Calculations on a sheet of PbSeO3 (P21/m) (1 layer) with DFT-LDA yield a computed smallest direct gap of 3.716 eV. In the lab, bulk PbSeO3 (P21/m) shows a band gap of 3.17 eV.
With PBE+D3(BJ), we obtain for a neutral Sn interstitial in TaSnSe4 (P2/m) (24-atom cell) a density of states within about 0.4 eV of the Fermi level of 0.340 states/eV per atom.